DFT results

r²SCAN+rVV10 predicts that lutetium gold antimonide (Lu3Au3Sb4) in I-43d has a density ρ of 11.51 g cm⁻³, a decomposition energy ΔEd (compound minus competing phases) of -17 meV/atom and a cohesive energy of 4.44 eV per atom. r2SCAN predicts that MgAl2SiN4 in Cmc21 has a density ρ of 3.22 g cm⁻³, a decomposition energy ΔEd (compound minus competing phases) of 49 meV/atom and a cohesive energy of 5.54 eV per atom. r²SCAN+rVV10 predicts that BiMgCdAlTe2 in P63mc has a density ρ of 5.24 g cm⁻³, a decomposition energy ΔEd (compound minus competing phases) of 19 meV/atom and a cohesive energy of 2.90 eV per atom. PBEsol gives intermetallic MgPt in P4/mmm a density ρ of 11.88 g cm⁻³, a decomposition energy ΔEd (compound minus competing phases) of -98 meV/atom and a DOS(EF) of 0.21 per eV per atom. r2SCAN predicts that titanium nitride (Ti3N5) in P4/nmm has a density ρ of 4.21 g cm⁻³, a decomposition energy ΔEd (compound minus competing phases) of 130 meV/atom, a cohesive energy of 6.11 eV per atom and a DOS(EF) of 0.49 per eV per atom. PBEsol gives intermetallic Ta5VRe4 in P4/mmm a density ρ of 17.86 g cm⁻³, a decomposition energy ΔEd (compound minus competing phases) of 36 meV/atom and a DOS(EF) of 0.29 per eV per atom. r2SCAN gives iron nickel boride (FeNi3B2) in Fmm2 a density ρ of 8.04 g cm⁻³, a decomposition energy ΔEd (compound minus competing phases) of 49 meV/atom, a cohesive energy of 5.40 eV per atom and a DOS(EF) of 0.60 per eV per atom. Experiment gives Mn4N (Pm-3m) a density of 6.76 g/cm³ (X-ray). r2SCAN gives antiperovskite Mn4N a density ρ of 6.19 g cm⁻³, a decomposition energy ΔEd (compound minus competing phases) of -17 meV/atom, a cohesive energy of 3.85 eV per atom and a DOS(EF) of 0.44 per eV per atom. r²SCAN+rVV10 predicts that mercury selenide (Hg7Se2) in P-4m2 has a density ρ of 10.85 g cm⁻³, a decomposition energy ΔEd (compound minus competing phases) of 126 meV/atom, a cohesive energy of 1.16 eV per atom and a DOS(EF) of 0.43 per eV per atom. r²SCAN+rVV10 predicts that GeSO4 in Pnma has a density ρ of 3.56 g cm⁻³, a decomposition energy ΔEd (compound minus competing phases) of 127 meV/atom and a cohesive energy of 4.48 eV per atom. r2SCAN gives zirconium sulfide (Zr2S) in P63/mmc a density ρ of 5.81 g cm⁻³, a decomposition energy ΔEd (compound minus competing phases) of 21 meV/atom, a cohesive energy of 6.01 eV per atom and a DOS(EF) of 0.36 per eV per atom. r2SCAN gives scandium titanium boride (ScTi2B6) in P6/mmm a density ρ of 4.22 g cm⁻³, a decomposition energy ΔEd (compound minus competing phases) of 1 meV/atom, a cohesive energy of 6.66 eV per atom and a DOS(EF) of 0.21 per eV per atom.